First-principles data

With r2SCAN+rVV10, we obtain for an O atom (bonded to H and C; donating an H bond to O) of intact adsorbed acetic acid on (2×2)-O_hcp/Ru(0001) at θ_O = 0.25 (coverage = 0.99/nm2) a bond length O-H of 1.01 Å, a bond length O-C of 1.30 Å, a hydrogen-bond length from H to its acceptor (donated to O) of 1.59 Å and a height above the adsorbate-free surface's top heavy atom of 2.2 Å.
Calculations on gaseous ScCl3(NH3) (name: amminetrichloroscandium) with binary-encounter-Bethe (BEB) theory on Hartree-Fock orbitals with an ωB97M-V threshold (remark: not checked against measurements; Hartree-Fock's electronic state may differ from DFT's) yield a total electron-impact ionization cross section at 100 eV of 14.7 Å², a total electron-impact ionization cross section at 200 eV of 11.6 Å², a total electron-impact ionization cross section at 500 eV of 6.72 Å² and a total electron-impact ionization cross section at 1000 eV of 4.06 Å².
With DD-r2SCAN, we obtain for the Cl–vacancy pair moving on the O sublattice in magnesium oxide (MgO) [Fm-3m, cubic] (path: the lowest for long-range travel, charge +1) (remark: a rival form or path lies close; not checked against measurements) a migration volume (positive if pressure raises the barrier) of 10.6 Å³, a slope of the migration barrier with tensile biaxial strain in the (001) plane (minimum over orientations) of -247 meV/%, a slope of the migration barrier with tensile biaxial strain in the (001) plane (maximum over orientations) of -128 meV/%, a slope of the migration barrier with tensile strain under uniaxial stress along [110] (minimum over orientations) of -167 meV/% and a slope of the migration barrier with tensile strain under uniaxial stress along [110] (maximum over orientations) of -44 meV/%.
With PBEsol ΔSCF on r2SCAN+rVV10 geometries, we obtain for a C atom (in a molecule with no bond to the surface; bonded to 4 C) of intact adsorbed tBuCOOH on non-crystalline SiO2 carrying 4.1 OH per nm² of surface (coverage = 0.69/nm2) (remark: its lab check passed, but had no case like this; one small patch, and a learned potential made the glass; the surface is metastable, as it has a lower form) a core-level C 1s binding energy (from the vacuum level of the adsorbate-free surface, calibrated to one measured line) of 291.03 eV.
With PBEsol ΔSCF on r2SCAN+rVV10 geometries, we obtain for a Cl atom (in Cl3Hf; bonded to Hf) of reacted HfCl4 (split into Cl3Hf (on Hf and O) and Cl (on Hf)) on hydroxyl-covered monoclinic HfO2(-111) with OH densities of 2.3 nm⁻² (terminal) and 2.3 nm⁻² (bridging) (coverage = 0.76/nm2) (remark: its lab check passed, but had no case like this; other products may be lower) a core-level Cl 2p3/2 binding energy (from the vacuum level of the adsorbate-free surface, calibrated to one measured line) of 203.43 eV.
Calculations on the yttrium–xenon neutral-atom pair in isolation (lowest electronic state found, head-on collision, vs. center-of-mass energy) with scalar-relativistic Hartree-Fock (remark: not checked against measurements) yield a distance of closest approach (at 1000 eV) of 0.709 Å and a distance of closest approach (at 3000 eV) of 0.501 Å.
Calculations on the gas-phase dissociative electron attachment e⁻ + AsCl2(NHMe) → AsCl(NHMe)⁻ + Cl with PBE0-D3(BJ)//ωB97X-D3(BJ) (remark: not checked against measurements) yield a thermochemical threshold energy at 0 K of 2.03 eV.
With RPBE//r2SCAN+rVV10, we obtain for the reaction hexyne → C6H9* + H* (by C-H scission; hexyne = 3-hexyne) on bare Mo(110) (1.12 nm² cell) (remark: not checked against measurements) a reaction energy (from the separated reactants to the adsorbed products, with the surface annealed) of -2.57 eV.
With HISS, we obtain for O vacancy in the vicinity of the a-InGaZnO4/a-SiO2 interface (model no. 2) (3.4 Å into the amorphous InGaZnO4 from interface 2, total charge 0, reaction: the O vacancy + H2 → 2 H on its cations) (remark: one path at one site in one model; not checked against measurements) a forward barrier of 0.53 eV, a reverse barrier of 0.92 eV and a reaction energy (final less initial state) of -0.39 eV.
Calculations on the gas-phase dissociative electron attachment e⁻ + InCl(OtBu) → In(OtBu) + Cl⁻ with r2SCAN-D4//ωB97X-D3(BJ) (remark: not checked against measurements) yield a thermochemical threshold energy at 0 K of -1.29 eV.
With DD-r2SCAN, we obtain for Fe_{i} in diamond cubic Si [Fd-3m, cubic] (energetically preferred configuration in each charge state) an isotropic principal value of the elastic dipole (positive if it expands the crystal) (charge 0) of 0.4 eV.
Calculations on a C atom (bonded to 1 H at 1.08 Å and 3 Si at 1.86 to 1.88 Å; bonded to the added H; 3.9 Å into the 4H-SiC from the interface at the Si face (0001) of 4H-SiC) (the higher in binding energy of 2 such) at a Si vacancy with added 4 H (charge 0; 3.2 Å into the 4H-SiC from the interface at the Si face (0001) of 4H-SiC) in a stack of SiO2 on the polar faces of 4H-SiC with r2SCAN ΔSCF on HSE06 geometries (remark: atoms' shifts narrowly missed their lab check; one small model of the interface) yield a core-level C 1s binding-energy shift (relative to the mean line inside the 4H-SiC without the defect) of 0.09 eV.
With r2SCAN+rVV10, we obtain for a N3≡Ga• dangling bond near the SiO2/Al0.25Ga0.75N polar-face interfaces (0.6 Å into the Al0.25Ga0.75N from interface 1, the metal face, (0001), of Al0.25Ga0.75N against SiO2, total charge 0, reaction: Ga• + H2O → Ga-OH + H) (remark: one path at one site in one model; the released atom ends up bonded, not free; may include a change elsewhere in the stack; the reactants have a lower arrangement; not checked against measurements) a forward barrier of 1.56 eV.
With ωB97M-V//ωB97X-D3(BJ), we obtain for the gas-phase dissociative ionization e⁻ + TiH3(SH) → TiH2(SH) + H⁺ + 2 e⁻ (remark: not checked against measurements) a thermochemical threshold energy at 0 K of 15.69 eV.
Calculations on the aqueous cleavage of the Zr-O bond of Zr(OH)3-OZr(OH)3 (a cluster model of ZrO2) by water (helped by NH3) (3 further explicit waters, etchant at 1 mol/L, hydrolysis) with r2SCAN-D4/SMD//B3LYP-D4 (remark: this method missed its lab check; includes the metal's uptake of water; the metal may hold too few waters; forms with a further bridge, which can be much lower, were left out) yield a Gibbs energy of the reactant complex relative to the separated reactants (25 °C) of -63.8 kJ/mol and a Gibbs energy of the product complex relative to the separated reactants (25 °C) of -25.4 kJ/mol.
Calculations on a Ga atom (bonded to 5 O at 1.88 to 2.04 Å) (the higher in coupling of 2 such) in amorphous In-Ga-Zn-O (In:Ga:Zn = 1:2:1) (defect-free, melt-quenched sample 4) with r2SCAN with semicore states (remark: such values missed their lab check; a learned potential made the glass) yield a quadrupole coupling C_Q of ⁷¹Ga of 16.3 MHz.